crystal	space group	case	method	result
SrMgAu2In2	P-3m1	-	r²SCAN	lattice constant a 4.714 angstrom; c 7.571 angstrom; crystal density 8.381 g/cm3; mean NN distance 2.918 angstrom
SrCaSSe	R3m	-	r²SCAN	lattice constant a 4.237 angstrom; c 20.79 angstrom; crystal density 3.680 g/cm3; mean NN distance 2.956 angstrom
CoCu3	C2/m	-	PBEsol	lattice constant a 4.309 angstrom; b 2.486 angstrom; c 8.389 angstrom; crystal density 9.360 g/cm3; mean NN distance 2.486 angstrom; average distance d_avg from Cu to the 12 nearest atoms 2.503 angstrom
Sr3CuAg2As3	R32	at 6 GPa	r²SCAN	lattice constant a 7.451 angstrom; c 12.53 angstrom; crystal density 6.345 g/cm3; mean NN distance 2.677 angstrom; shortest Ag–neighbor distance in the first coordination shell 2.549 angstrom; longest Ag–neighbour distance in the first coordination sphere 2.549 angstrom
ordered MgSe0.5Te0.5	R3m	-3.6% biaxial strain in the (0001) plane	r²SCAN	lattice constant a 4.221 angstrom; c 22.11 angstrom; crystal density 3.725 g/cm3; mean NN distance 2.604 angstrom; shortest Te–neighbor distance in the first coordination shell 2.709 angstrom; longest Te–neighbour distance in the first coordination sphere 2.776 angstrom
FeSn2	P4/mmm	-	r²SCAN	lattice constant a 3.182 angstrom; c 6.145 angstrom; crystal density 7.825 g/cm3; mean NN distance 2.766 angstrom; average distance d_avg from Sn to the 5 nearest atoms 2.799 angstrom
ordered AlP0.5Sb0.5	Pmc2_1	-1.2% uniaxial strain along [001]	r²SCAN	lattice constant a 4.111 angstrom; b 7.132 angstrom; c 6.672 angstrom; crystal density 3.509 g/cm3; mean NN distance 2.450 angstrom; shortest P–neighbor distance in the first coordination shell 2.377 angstrom
Sc2CrAuC	P4/mmm	at 4 GPa	r²SCAN	lattice constant a 4.519 angstrom; c 3.829 angstrom; crystal density 7.452 g/cm3; mean NN distance 2.262 angstrom
LuScAu2O6	P2/m	-	r²SCAN	lattice constant a 6.458 angstrom; b 3.228 angstrom; c 6.602 angstrom; crystal density 8.775 g/cm3; mean NN distance 2.023 angstrom; lattice parameter β (conventional cell) 102.6 °
NbMoSSe3	P3m1	-	r2SCAN+D3(BJ)	lattice constant a 3.344 angstrom; c 12.75 angstrom; crystal density 6.160 g/cm3; mean NN distance 2.522 angstrom
Cu2CdSiS2Se2	Fmm2	at 1 GPa	HSE06	lattice constant a 7.864 angstrom; b 7.936 angstrom; c 10.63 angstrom; crystal density 4.904 g/cm3; mean NN distance 2.274 angstrom; shortest Cd–neighbor distance in the first coordination shell 2.576 angstrom
Li2PdIn	F-43m	-	PBEsol	lattice constant a 6.310 angstrom; crystal density 6.216 g/cm3; mean NN distance 2.732 angstrom
InHSe	P-1	-	r2SCAN+D3(BJ)	lattice constant a 4.025 angstrom; b 4.025 angstrom; c 10.54 angstrom; crystal density 4.374 g/cm3; mean NN distance 2.011 angstrom
K4H3F	I4/mmm	-	r²SCAN	lattice constant a 5.539 angstrom; c 11.13 angstrom; crystal density 1.735 g/cm3; mean NN distance 2.728 angstrom
Rh5Ni	P4/mmm	-	r²SCAN	lattice constant a 2.678 angstrom; c 11.04 angstrom; crystal density 12.01 g/cm3; mean NN distance 2.617 angstrom; average distance d_avg from Ni to the 12 nearest atoms 2.596 angstrom
ordered Ga0.75Al0.25Sb	Amm2	+2.4% uniaxial strain along [001]	HSE06	lattice constant a 4.321 angstrom; b 8.635 angstrom; c 12.58 angstrom; crystal density 5.119 g/cm3; mean NN distance 2.669 angstrom; shortest Ga–neighbor distance in the first coordination shell 2.666 angstrom